Sc-Pt-In compound Sc3Pt2In3 [P-62m, hexagonal]; r²SCAN; mean ε2 of the transitions between bands from 800 to 2500 nm: 36.9; mean absorption of a small sphere in water from 700 to 1350 nm: 3.8 μm² per μm³; mean absorption of a small sphere in water from 400 to 700 nm: 17.5 μm² per μm³
lithium titanium oxide (Li5Ti8O16) [P1, triclinic]; r²SCAN; mean ε2 of the transitions between bands from 800 to 2500 nm: 14.0; mean absorption of a small sphere in water from 700 to 1350 nm: 8.74 μm² per μm³; mean absorption of a small sphere in water from 400 to 700 nm: 20.0 μm² per μm³
rhodium indium silicide (Rh2InSi) [Pmmn, orthorhombic]; r²SCAN; mean ε2 of the transitions between bands from 800 to 2500 nm: 32.4; mean absorption of a small sphere in water from 700 to 1350 nm: 6.1 μm² per μm³; mean absorption of a small sphere in water from 400 to 700 nm: 18.3 μm² per μm³
platinum cadmium phosphide (Pt5CdP) [P4/mmm, tetragonal]; r²SCAN; mean ε2 of the transitions between bands from 800 to 2500 nm: 41.8; mean absorption of a small sphere in water from 700 to 1350 nm: 3.8 μm² per μm³; mean absorption of a small sphere in water from 400 to 700 nm: 13.2 μm² per μm³
La-Ni-Al compound La5Ni2Al3 [Cmcm, orthorhombic]; r²SCAN; mean ε2 of the transitions between bands from 800 to 2500 nm: 42.7; mean absorption of a small sphere in water from 700 to 1350 nm: 4.9 μm² per μm³; mean absorption of a small sphere in water from 400 to 700 nm: 16.9 μm² per μm³
Ho-Ni-Al compound Ho2Ni2Al [Immm, orthorhombic]; r²SCAN; mean ε2 of the transitions between bands from 800 to 2500 nm: 37.9; mean absorption of a small sphere in water from 700 to 1350 nm: 5.4 μm² per μm³; mean absorption of a small sphere in water from 400 to 700 nm: 18.7 μm² per μm³
Ta-Ni-Cu compound Ta2Ni9Cu [C2/m, monoclinic]; r²SCAN; mean ε2 of the transitions between bands from 800 to 2500 nm: 49.8; mean absorption of a small sphere in water from 700 to 1350 nm: 4.5 μm² per μm³; mean absorption of a small sphere in water from 400 to 700 nm: 12.9 μm² per μm³
L10 MnPt; r²SCAN; mean ε2 of the transitions between bands from 800 to 2500 nm: 15.8; mean absorption of a small sphere in water from 700 to 1350 nm: 1.4 μm² per μm³; mean absorption of a small sphere in water from 400 to 700 nm: 8.5 μm² per μm³
tetradymite-type Hf2PTe2; r²SCAN+rVV10; mean ε2 of the transitions between bands from 800 to 2500 nm: 9.1; mean absorption of a small sphere in water from 700 to 1350 nm: 10.5 μm² per μm³; mean absorption of a small sphere in water from 400 to 700 nm: 9.5 μm² per μm³
Sr2CuGa [R3m]; r²SCAN; mean ε2 of the transitions between bands from 800 to 2500 nm: 32.5; mean absorption of a small sphere in water from 700 to 1350 nm: 7.8 μm² per μm³; mean absorption of a small sphere in water from 400 to 700 nm: 52.0 μm² per μm³
scandium nickel germanide (Sc4Ni4Ge7) [I4/mmm, tetragonal]; r²SCAN; mean ε2 of the transitions between bands from 800 to 2500 nm: 37.3; mean absorption of a small sphere in water from 700 to 1350 nm: 5.6 μm² per μm³; mean absorption of a small sphere in water from 400 to 700 nm: 14.5 μm² per μm³
Sc-Ir-Cu compound Sc3Ir2Cu [P-3m1, trigonal]; r²SCAN; mean ε2 of the transitions between bands from 800 to 2500 nm: 34.5; mean absorption of a small sphere in water from 700 to 1350 nm: 5.4 μm² per μm³; mean absorption of a small sphere in water from 400 to 700 nm: 21.6 μm² per μm³